Simulation summary

mBJ run on magnesium tetraboride [Pnma, #62], under biaxial strain of +3.6% in the (001) plane, other dimensions fixed finished: calculated E_g = 0.37 eV